reactant complex of the gas-phase oxidative addition Cu(hfac) + HI → CuH(hfac)I, singlet; hfac: hexafluoroacetylacetonate | PW6B95-D3(BJ)//ωB97X-D3(BJ) (remark: not checked against measurements) | enthalpy at 298 K relative to the separated reactants -79.1 kJ/mol